First-principles data

According to QSGW with the vertex, BeZrN2 (Pnma) has a fundamental gap from vertex-corrected quasiparticle self-consistent GW of 3.59 eV and a smallest direct gap in vertex-corrected quasiparticle self-consistent GW of 3.59 eV.
According to QSGW with the vertex, cubic perovskite CsCaF3 (Pm-3m) has a fundamental gap from vertex-corrected quasiparticle self-consistent GW of 12.57 eV and a smallest direct gap in vertex-corrected quasiparticle self-consistent GW of 12.57 eV.
According to QSGW with the vertex, 1T-Sc2CCl2 (P-3m1) has a fundamental gap from vertex-corrected quasiparticle self-consistent GW of 2.07 eV and a smallest direct gap in vertex-corrected quasiparticle self-consistent GW of 2.37 eV.
In the lab, AlP (F-43m) shows a band gap of 2.5 eV (sphalerite, 298 K) and a smallest direct gap of 3.6 eV (298 K). According to QSGW with the vertex, zinc-blende aluminum phosphide (F-43m) has a fundamental gap from vertex-corrected quasiparticle self-consistent GW of 2.71 eV and a smallest direct gap in vertex-corrected quasiparticle self-consistent GW of 4.37 eV.
At the QSGW with the vertex level, Be(BF4)2 (beryllium tetrafluoroborate) (C2) shows a fundamental gap from vertex-corrected quasiparticle self-consistent GW of 15.95 eV and a smallest direct gap in vertex-corrected quasiparticle self-consistent GW of 15.98 eV.
According to QSGW with the vertex, Sc2CF2 (R-3m) has a fundamental gap from vertex-corrected quasiparticle self-consistent GW of 2.26 eV and a smallest direct gap in vertex-corrected quasiparticle self-consistent GW of 2.69 eV.
According to QSGW with the vertex, Sr(N3)2 (I422) has a fundamental gap from vertex-corrected quasiparticle self-consistent GW of 7.62 eV and a smallest direct gap in vertex-corrected quasiparticle self-consistent GW of 7.62 eV.
At the QSGW with the vertex level, LiYS2 (R-3m) shows a fundamental gap from vertex-corrected quasiparticle self-consistent GW of 3.57 eV and a smallest direct gap in vertex-corrected quasiparticle self-consistent GW of 4.69 eV.
According to QSGW with the vertex, Cs2(N3)Br (I4/mmm) has a fundamental gap from vertex-corrected quasiparticle self-consistent GW of 7.45 eV and a smallest direct gap in vertex-corrected quasiparticle self-consistent GW of 7.45 eV.
At the QSGW with the vertex level, LiAgC2 (P-6m2) shows a fundamental gap from vertex-corrected quasiparticle self-consistent GW of 3.47 eV and a smallest direct gap in vertex-corrected quasiparticle self-consistent GW of 4.41 eV.
According to QSGW with the vertex, cotunnite-type calcium hydride has a fundamental gap from vertex-corrected quasiparticle self-consistent GW of 5.42 eV and a smallest direct gap in vertex-corrected quasiparticle self-consistent GW of 6.29 eV.
According to QSGW with the vertex, LaBiO2Te (I4mm) has a fundamental gap from vertex-corrected quasiparticle self-consistent GW of 1.57 eV and a smallest direct gap in vertex-corrected quasiparticle self-consistent GW of 1.97 eV.
At the QSGW with the vertex level, KLi2Bi (Fm-3m) shows a fundamental gap from vertex-corrected quasiparticle self-consistent GW of 1.65 eV and a smallest direct gap in vertex-corrected quasiparticle self-consistent GW of 1.65 eV.
At the QSGW with the vertex level, NaMgBi (P4/nmm) shows a fundamental gap from vertex-corrected quasiparticle self-consistent GW of 1.10 eV and a smallest direct gap in vertex-corrected quasiparticle self-consistent GW of 1.12 eV.
At the QSGW with the vertex level, Rb2LiYSb2 (P-4m2) shows a fundamental gap from vertex-corrected quasiparticle self-consistent GW of 2.45 eV and a smallest direct gap in vertex-corrected quasiparticle self-consistent GW of 2.81 eV.